Simulation summary

* one additional N atom incorporated in an amorphous Ta2N matrix, in one cell, at the most stable site, with nearby atoms Ta 2.08, Ta 2.09, Ta 2.10, Ta 2.18, Ta 2.28 Å away: DFT (r2SCAN) (remark: a learned potential made the glass) N Bader charge -1.67 e, approximate partial molar volume of nitrogen (per atom) 5.1 Å^3, largest single-atom displacement in the host matrix (species: Ta) 0.28 Å
* the aqueous cleavage of the Si-O bond of Si(OSiH3)2(OH)-OH (a cluster model of SiO2) by H3PO4, 3 further explicit waters, etchant at 1 mol/L, associative path: ωB97M-V/C-PCM//B3LYP-D4 (remark: this method missed its lab check; in ωB97M-V/SMD it lies below a neighboring minimum, so is no barrier from that side) ΔG of TS2 vs. separated reactants (H transfer, 25 °C) 56.2 kJ/mol
* proton bound to O at the 180° domain wall on (100) in tetragonal PbTiO3, a and b fixed to the SrTiO3 lattice, q = +1, defect site (0.5, 0, 0.5) in the paraelectric reference cell, 65 Å² of wall per defect: HSE06 on r2SCAN+rVV10 geometries (remark: not checked against measurements; uncorrected for its images' field, which can attract the wall) defect–wall interaction energy, with attraction counted as positive 0.265 eV, energy difference between the two domains (absolute value) 0.001 eV
* gaseous AsOCl2, name: dichlorooxoarsenic: ωB97X-D3(BJ) zero-point energy correction 0.143 eV